First-principles data

Q: What does r²SCAN give for Pb1 Pt1 Zr1 (F-43m, cubic)?
A: The Pugh's ductility index (B/G) is 2.29, the longitudinal speed of sound is 4.18 km/s, the shear wave velocity is 2.20 km/s, the mean acoustic wave velocity is 2.46 km/s, the Debye characteristic temperature is 259 K and the minimum lattice thermal conductivity is 0.60 W m-1 K-1.